First-principles data

* Ru(chd)(CO)2 adsorbed on Ru(0001), chd: 1,3-cyclohexadiene: r2SCAN+rVV10//rev-vdW-DF2 (remark: the same calculation in rev-vdW-DF2 missed its lab check) formation energy (against Ru(s), CH4(g), H2O(g) and H2(g)) 7.85 eV
* interstitial O in a non-crystalline In-Ga-Zn mixed oxide (In:Ga:Zn = 1:2:1 by moles of metal), site hosting a peroxo group at defect charge 0, one O neighboring Zn at 2.03 Å and In at 2.17 Å, its partner three In at 2.18, 2.25 and 2.52 Å, Fermi level at the bottom of the conduction band, with respect to 1/2 O2: r2SCAN meta-GGA (remark: a learned potential made the glass; not checked against measurements, and a related check on crystals missed; a single hole may be bound too weakly; one site in one model) formation energy (charge -1) -0.57 eV
* one F atom replacing one O atom in amorphous In-Ga-Zn oxide (In:Ga:Zn atomic ratio 3:2:1), Fermi level at Ec, reference states 1/2 F2 and 1/2 O2, first shell of the O site before defect formation: Ga 1.91 Å, In 2.17 Å, In 2.21 Å, Zn 2.24 Å: DD-PBE0 (remark: a learned potential made the glass; not checked against measurements; one site in one model) formation energy (charge +1) -0.77 eV, formation energy (charge -1) 0.52 eV
* fluorine substituting for oxygen in amorphous InGaZnO4 with a low density of 5.53 g/cm³, host O site (original neighbors: Ga 1.86 Å, Zn 1.96 Å, In 2.11 Å), Fermi level: CBM, references: 1/2 F2, 1/2 O2: r2SCAN meta-GGA (remark: a learned potential made the glass; not checked against measurements; one site in one model) formation energy (charge +1) -1.07 eV
* Mo(CO)2 on N/Mo(321) at an N precoverage of 10.8 atoms/nm², surface cell area 1.11 nm²: r2SCAN+rVV10//rev-vdW-DF2 (remark: the same calculation in rev-vdW-DF2 missed its lab check on clean surfaces; the surface itself rearranges; the layer rearranges into a higher form than its reference, and a lower one may exist; the layer has a lower arrangement that the search missed; the search may have missed a lower arrangement of the layer) formation energy (against Mo(s), CH4(g), H2O(g) and H2(g)) 2.61 eV, change in adsorption energy from the clean surface (positive if weaker) 1.36 eV
* CH3C(C)CH adsorbed on the Ir (111) facet: r2SCAN+rVV10//rev-vdW-DF2 (remark: the same calculation in rev-vdW-DF2 missed its lab check) formation energy (against CH4(g) and H2(g)) 3.47 eV
* CHC on O/Rh(111) at an O precoverage of 13.9 atoms/nm², surface cell area 1.01 nm²: rev-vdW-DF2 (remark: this method missed its lab check on clean surfaces) formation energy (against CH4(g) and H2(g)) 5.22 eV, change in adsorption energy from the clean surface (positive if weaker) 2.78 eV
* adsorbed CHCHC on Ni–Si-terminated NiSi(010) (lattice constants ordered b < a < c): RPBE//rev-vdW-DF2 (remark: the same calculation in rev-vdW-DF2 missed its lab check) formation energy (against CH4(g) and H2(g)) 4.05 eV